With LDA, we obtain for Ta10Ga6C (P-31m) a density of states within about 0.4 eV of the Fermi level of 0.466 states/eV per atom. With r2SCAN+SOC, we obtain for a HfNb5C4(100) slab (C2/m) (film thickness 13.2 Å) a density of states within about 0.2 eV of the Fermi level of 0.527 states/eV per atom.